We ran PET-OMat-S (machine-learned potential) on Nb6Mn4CoPd (I4/mmm) and found that its energy of formation is -0.07 eV/atom.
When Ba2CdGa2O6 (C2/m) is calculated with PBEsol+D3(BJ), the energy of formation is -2.06 eV/atom.
When Pd2CuIn (P4/mmm) is calculated with r2SCAN, the energy of formation is -0.43 eV/atom.
When MgGeSb2O8 (C2/m) is calculated with MACE-MPA-0 (machine-learned potential), the energy of formation is -1.64 eV/atom.
We ran PET-MAD-S 1.6 (machine-learned potential) on B8As7P (P3m1) and found that its energy of formation is -0.12 eV/atom.
We ran SCAN+rVV10 on Y2LuF3Br6 (C2/m) and found that its energy of formation is -3.01 eV/atom.
We ran LAK on Y2InO (R-3m) and found that its energy of formation is -1.74 eV/atom.
We ran PET-OMAD-S (machine-learned potential) on CuGePSe (R3m) and found that its energy of formation is -0.16 eV/atom.
When Ca2PtN2 (I4/mmm) is calculated with PBEsol, the energy of formation is -0.76 eV/atom.
We ran PBEsol on Li2HgGeS2Te2 (Fmm2) and found that its energy of formation is -0.55 eV/atom.
We ran LDA on ordered In0.25Ga0.25Al0.5Sb0.5As0.5 (Cm) and found that its energy of formation is -0.23 eV/atom.
We ran MACE-MPA-0 (machine-learned potential) on SnPtO4 (P2/m) (remark: doubtful) and found that its energy of formation is -1.19 eV/atom.
We ran SCAN+rVV10 on Pb3Bi2Se6 (R-3m) and found that its energy of formation is -0.45 eV/atom.
We ran HSE06+D3(BJ) on TiV2S3Se3 (P3m1) (remark: doubtful: it includes the strain energy of another functional's geometry) and found that its energy of formation is -1.11 eV/atom.
When Ca2Mg3Pd (R-3m) is calculated with PBEsol, the energy of formation is -0.28 eV/atom.
We ran r2SCAN on LaRu (P63/mmc) and found that its energy of formation is -0.26 eV/atom.